U₂Co₂In (100) [P4/mbm, tetragonal] (t_film = 7.3 Å) was studied in MACE-MPA-0 (machine-learned potential), where its surface energy equals 1.6 J/m^2.
Within BLYP, LaZrCu (001) [Cmcm, orthorhombic] (t_film = 12.3 Å) (remark: doubtful: it includes the strain energy of another functional's geometry) is found to have a surface energy of 1.0 J/m^2.
PuRh₃ (111) [Pm-3m, cubic] (t_film = 11.4 Å) was studied in HSE06 (remark: doubtful: it includes the strain energy of another functional's geometry), where its surface energy equals 1.3 J/m^2.
Mg₂CdTe₃ (010) [Cc, monoclinic] (t_film = 20.5 Å) was studied in PET-OMat-S (machine-learned potential), where its surface energy equals 0.3 J/m^2.
Ta₃Nb₅ (110) [P4/mmm, tetragonal] (t_film = 4.6 Å) was studied in r2SCAN, where its surface energy equals 2.3 J/m^2.
RbMoTeO₆ (11-20) [P312, trigonal] (t_film = 5.3 Å) was studied in r2SCAN, where its surface energy equals 0.4 J/m^2.
Within HSE06, the (001) surface of CsAuSe3 [C2/c] (3.5 Å film) is found to have a surface energy of 0.1 J/m^2.
Within r2SCAN, Pt₃Ga (101) [I4/mcm, tetragonal] (t_film = 4.5 Å) is found to have a surface energy of 1.6 J/m^2.
Cd₃Zn₂Se₂Te₃ (11-20) [R3m, rhombohedral] (t_film = 6.5 Å) was studied in HSE06, where its surface energy equals 0.3 J/m^2.
PtAu (10-10) [P6₃/mmc, hexagonal] (t_film = 7.3 Å) was studied in PET-OMAD-S (machine-learned potential), where its surface energy equals 1.2 J/m^2.
Be₂Zn₃SSe₄ (010) [Cm, monoclinic] (t_film = 7.6 Å) was studied in r2SCAN, where its surface energy equals 0.4 J/m^2.
Within r2SCAN, ferrous dititanate (001) [Cmcm, orthorhombic] (t_film = 10.0 Å) is found to have a surface energy of 1.2 J/m^2.